Crystal	Space group	System	Functional	Remark	ΔE relative to R-3m [meV atom⁻¹]
ZrTe2	P63/mmc	-	r²SCAN	doubtful: it includes the strain energy of another functional's geometry	107.2
CsVCl6	#12	-	PBEsol	-	-1.07
MgIn2Se4	#111	-	r2SCAN+D3(BJ)	-	8.68
Pt3Ag5	#65	-	r2SCAN+rVV10	doubtful: it includes the strain energy of another functional's geometry	47.82
1T-TiSe2	-	-	TM	doubtful: it includes the strain energy of another functional's geometry	-5.25
ZnSe	#194	-	MACE-MPA-0 (machine-learned potential)	doubtful: it includes the strain energy of another functional's geometry	196.3
SeS2	P63/mmc	-	r2SCAN+D3(BJ)	-	299.8
SrIn	#166	starting from the CuPt-type structure	LDA	doubtful: it includes the strain energy of another functional's geometry	136.5